## beta-germanium(IV) nitride in #176, neutral nitrogen vacancy defect (site 2 of 2), 28-atom host supercell
LDA results
remark: doubtful
cell spin magnetic moment: 0.444 μB
largest local spin magnetic moment μ<sub>spin</sub>: 0.021 μB

## YScIn2N4 in R3m, O substituting for N (next to 3 In and 3 Sc), 25% O
SCAN results
remark: doubtful: the moment doesn't fit the electron count, so bands are partly filled on this k-mesh
cell spin magnetic moment: 0.827 μB
largest local spin magnetic moment μ<sub>spin</sub>: 0.240 μB

## orthorhombic lanthanum dititanate in #36, nitrogen substituting for oxygen (site 2 of 7), 7.14% N-doped
r2SCAN results
cell spin magnetic moment: 1 μB
largest local spin magnetic moment μ<sub>spin</sub>: 0.586 μB

## Na<sub>2</sub>LiSc<sub>3</sub>S<sub>6</sub> in #10, zirconium substituting for scandium (site 1 of 2), substitution level 1/6
PBE results
remark: doubtful
cell spin magnetic moment: 0.176 μB
largest local spin magnetic moment μ<sub>spin</sub>: 0.035 μB

## WMo<sub>3</sub>S<sub>5</sub>Se<sub>3</sub> in #8, antimony substituting for molybdenum (site 1 of 3), substitution level 1/6
PBE0 results
cell spin magnetic moment: 1 μB
largest local spin magnetic moment μ<sub>spin</sub>: 0.357 μB

## TiPtSi in F-43m, Mn substituting for Ti, 25% Mn
PBEsol results
cell spin magnetic moment: 3 μB
largest local spin magnetic moment μ<sub>spin</sub>: 3.380 μB

## perovskite potassium magnesium trifluoride in #221, neutral magnesium vacancy defect, 40-atom host supercell
PBE+D3(BJ) results
cell spin magnetic moment: 1.977 μB
largest local spin magnetic moment μ<sub>spin</sub>: 0.209 μB

## rutile-type manganese difluoride, neutral manganese vacancy defect, 24-atom host supercell
AM05 results
remark: doubtful: the moment doesn't fit the electron count, so bands are partly filled on this k-mesh
cell spin magnetic moment: 3.482 μB
largest local spin magnetic moment μ<sub>spin</sub>: 4.010 μB

## ordered Sn<sub>1.5</sub>Ge<sub>1.5</sub>N<sub>4</sub> in #174, neutral tin vacancy defect, 28-atom host supercell
PBEsol results
cell spin magnetic moment: 4 μB
largest local spin magnetic moment μ<sub>spin</sub>: 0.887 μB

## ordered SnS<sub>0.5</sub>Se<sub>1.5</sub> in #164, niobium substituting for tin (next to 6 Se), 25% Nb-doped
LDA results
remark: doubtful
cell spin magnetic moment: 0.094 μB
largest local spin magnetic moment μ<sub>spin</sub>: 0.058 μB

## perovskite potassium nickel trifluoride in #221, neutral potassium vacancy defect, 40-atom host supercell
r²SCAN+rVV10 results
remark: doubtful
cell spin magnetic moment: 0.001 μB
largest local spin magnetic moment μ<sub>spin</sub>: 1.748 μB

## Nowotny–Juza lithium zinc phosphide, neutral phosphorus-on-zinc antisite, 24-atom host supercell
HSEsol results
remark: doubtful
cell spin magnetic moment: 0.250 μB
largest local spin magnetic moment μ<sub>spin</sub>: 0.064 μB

## GeSi3 in P3m1, As substituting for Si (site 5 of 9), 1 in 27
revPBE results
remark: doubtful
cell spin magnetic moment: 0.020 μB
largest local spin magnetic moment μ<sub>spin</sub>: 0.004 μB

## ScGa<sub>2</sub>AlN<sub>4</sub> in #111, carbon substituting for nitrogen, 25% C-doped
mBJ results
cell spin magnetic moment: 1 μB
largest local spin magnetic moment μ<sub>spin</sub>: 0.394 μB

## Ti<sub>3</sub>SiO<sub>8</sub> in #115, nitrogen substituting for oxygen (next to 2 Ti), substitution level 1/16
r2SCAN results
cell spin magnetic moment: 1 μB
largest local spin magnetic moment μ<sub>spin</sub>: 0.603 μB

## ordered Mg<sub>0.5</sub>Zn<sub>0.5</sub>F<sub>2</sub> in #65, neutral magnesium vacancy defect, in-plane biaxial strain of -2%, (001)-oriented ({001} in the tetragonal setting), supercell size 24 atoms
PBE results
remark: doubtful
cell spin magnetic moment: 0.313 μB
largest local spin magnetic moment μ<sub>spin</sub>: 0.249 μB

## Ge3Si3N8 in P-6, neutral Ge vacancy, 28-atom cell
r2SCAN results
cell spin magnetic moment: 4 μB

## Ga<sub>4</sub>Al<sub>4</sub>P<sub>7</sub>As in #156, germanium substituting for phosphorus (site 3 of 7), 4.76% Ge-doped
PBEsol results
remark: doubtful
cell spin magnetic moment: 0.044 μB
largest local spin magnetic moment μ<sub>spin</sub>: 0.008 μB

## GaAl4As3Sb2 in Cm, Sn substituting for Sb (site 1 of 2), 1 in 6
PBEsol results
remark: doubtful: the moment doesn't fit the electron count, so bands are partly filled on this k-mesh
cell spin magnetic moment: 0.514 μB
largest local spin magnetic moment μ<sub>spin</sub>: 0.065 μB

## In<sub>4</sub>AlGaN<sub>6</sub> in #8, neutral nitrogen interstitial, 36-atom host supercell
r2SCAN results
cell spin magnetic moment: 1.074 μB
largest local spin magnetic moment μ<sub>spin</sub>: 0.279 μB

## 2H-tungsten telluride in #194, vanadium substituting for tungsten, substitution level 1/8
rev-vdW-DF2 results
remark: doubtful: the moment doesn't fit the electron count, so bands are partly filled on this k-mesh
cell spin magnetic moment: 0.510 μB
largest local spin magnetic moment μ<sub>spin</sub>: 0.276 μB

## TiPb<sub>2</sub>S<sub>6</sub> in #164, gallium substituting for lead, substitution level 1/8
PBE+D3(BJ) results
remark: doubtful
cell spin magnetic moment: 0.453 μB
largest local spin magnetic moment μ<sub>spin</sub>: 0.019 μB

## AuBr, Te substituting for Br in a sheet, 25% Te
PBEsol results
remark: doubtful: the cells may differ in a second way, such as a distortion that only some of them made, so their differences needn't come from the stated change
cell spin magnetic moment: 0.118 μB
largest local spin magnetic moment μ<sub>spin</sub>: 0.027 μB

## MoSeTe in #187, neutral selenium-on-molybdenum antisite (next to 6 Te), 24-atom host supercell
HSEsol results
remark: doubtful
cell spin magnetic moment: 0.500 μB
largest local spin magnetic moment μ<sub>spin</sub>: 0.092 μB